DFT results

PBEsol run on In4N2PAs [Amm2] finished: E_f = 0.0 eV per atom
r2SCAN+D3(BJ) run on TaSn2Pt2Se10 [C2/m] finished: lattice parameter a = 32.03 angstrom, b-axis lattice constant = 3.744 angstrom, length of lattice vector c = 5.948 angstrom, crystallographic density D_x = 7.442 g/cc, mean nearest-neighbour (NN) spacing = 2.571 angstrom, lattice angle β of the conventional cell = 90.48 deg
GFN1-xTB (tight binding) run on Cu2ZnCl4 [I-42m] finished: shear modulus (VRH average) = 6.99 GPa, Hill-averaged Young's modulus = 18.91 GPa, elastic stiffness constant C11 = 24.12 GPa, elastic stiffness constant C12 = 17.28 GPa, elastic stiffness constant C13 = 19.88 GPa
BLYP run on ordered Mg0.4Zn0.6O [Imm2] (remark: doubtful: it includes the strain energy of another functional's geometry) finished: E_f = -2.2 eV per atom